Simulation summary

formula & theory & remark & formation energy w.r.t. CH$_4$(g) + NH$_3$(g) + H$_2$(g) [eV] \\
\hline
CNH2 adsorbed on Ru(10-15) & r2SCAN+rVV10//rev-vdW-DF2 & the same calculation in rev-vdW-DF2 missed its lab check & 0.44 \\